DFT results

polar lithium osmate (at 600 K) was studied in DFT-r2SCAN, where its lattice thermal conductivity equals 7.9 W m⁻¹ K⁻¹, its lattice thermal conductivity without isotope scattering equals 7.9 W m⁻¹ K⁻¹, its phonon thermal conductivity κph in grains of size 100 nm equals 5.8 W m⁻¹ K⁻¹, its lattice thermal diffusivity equals 2.0 mm²/s, its constant-volume heat capacity equals 3.89 MJ/(m³ K) and its heat-capacity-weighted anharmonic linewidth (% of frequency) equals 3.9.
barium gallate (BaGa2O4) in Cmc21 was studied in DFT-r2SCAN, where its phonon free energy Fph(50 K) equals 62 meV per atom, its phonon free energy Fph(100 K) equals 59 meV per atom, its phonon free energy Fph(200 K) equals 47 meV per atom, its phonon free energy Fph(298 K) equals 27 meV per atom, its phonon free energy Fph(600 K) equals -71 meV per atom and its phonon free energy Fph(1000 K) equals -257 meV per atom.